Computed values

formula; symmetry; case; method; near-Fermi-level density of states (DOS, window half-width ≈ 0.4 eV) [states/eV per atom]
Zr3TiSe2Te6; P2/m; +2% biaxial strain in the (001) plane, other dimensions held; DFT-LDA; 0.400
SnSi6C2Ge5; No. 160; -; GFN1-xTB (tight binding); 0.127